DFT results

Crystal; Symmetry; Method; Remark; Excess enthalpy over a mechanical mixture of C2/m BiP6 and C2/m PbP6 [meV per atom]
BiPbP12; P-1; PBE+D3(BJ); doubtful: it includes the strain energy of another functional's geometry; -1.788